At the r2SCAN meta-GGA level, ScInN₂ [#166] (+1.5% biaxial strain in the (0001) plane) shows an energy difference ΔE with respect to the unstrained lattice of 7.115 meV/atom and a direction-averaged in-plane stress σ_ip (positive for tension) of 6.470 GPa.
At the r2SCAN+D4 level, In₃Al₄P₄As₃ [#160] shows a calculated energy gap of 1.22 eV.
According to DFT (PBEsol), TiSiO₄ (titanium orthosilicate) [#216] (remark: doubtful) has a hole effective mass (harmonic mean over directions) of 1.637 m_e.
According to SevenNet-l3i5+D3(BJ) (machine-learned potential), KNa₂As [#225] (remark: without LO-TO splitting) has an ω_max(Γ) of 166 cm⁻¹.
According to PET-OMAD-S (machine-learned potential), chalcopyrite copper indium telluride (-2% uniaxial strain along [100]) has an energy difference ΔE with respect to the unstrained lattice of 1.081 meV/atom and a longitudinal stress in uniaxial tension (+) or compression (−) of -0.564 GPa.
At the DFT-LDA level, Mg2SrWO6 [C2/m] shows a lowest zone-center optical phonon frequency (negative if imaginary) of -56.23 cm⁻¹.
At the HSE06 hybrid DFT level, ZnLi3 [Pm-3m] shows a N(E) within ~0.2 eV of E_F of 0.358 states/eV per atom and a mean Fermi speed of 8.932 10⁵ m/s.
At the HSEsol level, Na2GeN2 [I4/mmm] (-1.5% biaxial strain in the (100) plane) shows a volume per atom of 15.6 Å^3/atom.
At the B3LYP level, RbLi₂CuSe₂ [#107] shows a calculated smallest direct gap of 4.249 eV and a median optical transition energy of 7.088 eV.
According to DFT (PBEsol), C15 TiCo₂ has a formation energy from the elements of -0.35 eV atom⁻¹.
According to DFT (PBEsol), V₆Mo₃Al₂Zn [#71] has a N(E) within ~0.4 eV of E_F of 1.031 states/eV per atom.
At the r2SCAN meta-GGA level, MnSb₂ (manganese diantimonide) [#140] (remark: doubtful) shows a spin polarization ratio near the Fermi energy of -18.74 %.
At the r2SCAN+D4 level, Cs₂K₃LiF₆ [#5] shows an ε_∞ (isotropic average) of 2.074 and a long-wavelength refractive index n_∞ averaged over polarisation directions of 1.440.
At the HSE06+BSE level, Sc₂SrSnO₆ [#146] (on the lattice of Sc2CaSnO6) shows a 589 nm refractive index with excitonic contributions included of 2.078.
At the PET-MAD-S 1.6 (machine-learned potential) level, In₂Si₂S₃O₃ [#1] (remark: without LO-TO splitting) shows an ω_max(Γ) of 842 cm⁻¹.
According to rev-vdW-DF2, LaPtGe₂Si [#107] has a bulk modulus B of 100 GPa.
At the AM05 level, NaLiCdO2 [P3m1] (-1.5% biaxial strain in the (11-20) plane) shows a calculated smallest direct gap of 0.998 eV.
At the HSE06 hybrid DFT level, Ag₂O₃ (disilver trioxide) [#43] (-1% biaxial strain in the (100) plane) shows a lowest zone-center optical phonon frequency (negative if imaginary) of 116.5 cm⁻¹.
According to TASK, MgHg₃S₄ [#121] has an effective mass of electrons of 0.17 m_e.
At the HISS level, PtLi3 [Pmmm] shows a volume per atom of 14.6 Å^3/atom.
At the DFT-LDA level, InAl₄Sb₅ [#82] shows a lowest zone-center optical phonon frequency (negative if imaginary) of 66.60 cm⁻¹.
According to HSE06 hybrid DFT, Ag₂TaPO₆ [#2] has a calculated energy gap of 3.70 eV.
According to HSE06 hybrid DFT, Mg₃HgO₄ [#44] has a calculated energy gap of 2.17 eV.
At the r2SCAN meta-GGA level, Ge₅Si₃ [#6] (+3.6% biaxial strain in the (001) plane) (remark: without LO-TO splitting) shows an ω_max(Γ) of 394 cm⁻¹.
At the DFT (PBEsol) level, NbCrN [#129] (+2% uniaxial strain along [001], other dimensions held) shows a N(E) within ~0.2 eV of E_F of 0.368 states/eV per atom, an energy difference ΔE with respect to the unstrained lattice of 6.816 meV/atom and a longitudinal stress in uniaxial tension (+) or compression (−) of 9.745 GPa.
At the r2SCAN meta-GGA level, Bi₂VSbO₈ [#82] (remark: doubtful: two programs disagree under PBEsol) shows a static relative permittivity of 49.2.
According to HSE06 hybrid DFT, Rb₂KInBr₄ [#10] (+1% uniaxial strain along [001]) has a calculated smallest direct gap of 3.982 eV.
According to r2SCAN meta-GGA, Sr₄Sc₄In₃Ga [#107] (-2% uniaxial strain along [110]) has a lowest zone-center optical phonon frequency (negative if imaginary) of 62.88 cm⁻¹.
According to PBEsol+D3(BJ), Zn₅S₃Te₂ [#5] has a calculated energy gap of 1.39 eV.
At the r2SCAN meta-GGA level, Li₃NbO₄ (lithium orthoniobate) [#139] (-0.75% biaxial strain in the (110) plane) shows a lattice strain perpendicular to the (110) planes of 0.358 %.
At the r2SCAN meta-GGA level, Fr₂NaGaCl₃F₃ [#42] shows a formation energy from the elements of -2.40 eV atom⁻¹.
According to MACE-MPA-0 (machine-learned potential), Hg₂Zn₂S₃Te [#156] has a bulk modulus B of 44 GPa.